Calculated properties

When the pre-reactive complex of the abstraction WCl5 + GeH3 → WCl4 + GeH3Cl in the gas phase (triplet multiplicity) is calculated with ωB97X-D3(BJ), the scissile W–Cl bond distance is 2.33 angstrom, the tungsten-chlorine bond order from Mayer analysis for the bond that the reaction breaks is 1.02, the distance between the Ge and Cl atoms that become bonded in the reaction is 3.28 angstrom and the MBO of the Ge–Cl bond that forms in the reaction is 0.06.